DFT results

Ta2Mo5 in I4/mmm was studied in SevenNet-l3i5 (machine-learned potential), where its K0 equals 248 GPa. Within MACE-MPA-0 (machine-learned potential), C2 Co1 Sc1 in Amm2 is found to have a Voigt–Reuss–Hill shear modulus of 102.3 GPa, a polycrystalline Young's modulus (Hill) of 258.7 GPa, a Poisson's ratio (Voigt–Reuss–Hill average) of 0.264, a polycrystalline longitudinal sound velocity of 7.956 km/s, a transverse acoustic velocity vT in polycrystalline form of 4.503 km/s and a Debye temperature (elastic) of 680.3 K. Within PET-OMat-S (machine-learned potential), In1 Lu2 N1 Sc1 in P4/mmm (constrained to the Y2ScInN lattice) is found to have a c44 of 71.77 GPa, a Poisson's ratio (Voigt–Reuss–Hill average) of 0.176, a polycrystalline longitudinal sound velocity of 4.372 km/s, a transverse acoustic velocity vT in polycrystalline form of 2.741 km/s and a Debye temperature (elastic) of 326.1 K. Within mBJ, fluorite CaF2 (-1% uniaxial deformation along [111]) is found to have a hole effective mass mh* harmonically averaged over directions of 2.708 m_e. Within HSE06 hybrid DFT, TiIrCuIn in F-43m is found to have a DOS within ~0.2 eV of EF of 0.616 states/eV per atom and an average band velocity magnitude at EF of 4.053 10⁵ m/s. MgTi2C in R-3m was studied in PBEsol+DMFT, where its largest persistent d-electron local moment in the paramagnet equals 0.078 μ_B, its largest unscreened (instantaneous) d-shell local moment equals 1.589 μ_B and its quasiparticle mass enhancement equals 1.105. Within rSCAN, Mg2Al2S3Te2 in P-3m1 is found to have a hole effective mass mh* harmonically averaged over directions of 0.370 m_e. Within MS1, L10 CoNi (initial symmetry P4/mmm) is found to have a net magnetic moment μ of 1.21 μB/atom. When Co0.5Ni0.5 (alloy, fcc, Fm-3m) is measured, the saturation moment per atom is 1.173 μB (298 K). Within B3LYP, O4 Sn2 Zr1 in P4_2/mbc (constrained to the Sn2TiO4 lattice) is found to have a theoretical lowest direct bandgap of 2.962 eV, a c11 of 93.75 GPa, a c12 of 96.60 GPa, a c13 of 52.37 GPa, a c33 of 220.5 GPa and a c44 of 19.96 GPa. HfTi2PdNi3As4 in Pm was studied in DFT (PBEsol), where its ΔHf equals -0.77 eV atom⁻¹. YCuSe2 in C2/m was studied in DFT (PBEsol), where its lowest zone-center optical phonon frequency (negative if imaginary) equals 71.25 cm⁻¹. Ag1 Zr2 in Cmmm was studied in DFT (PBEsol), where its ΔHf equals 0.02 eV atom⁻¹.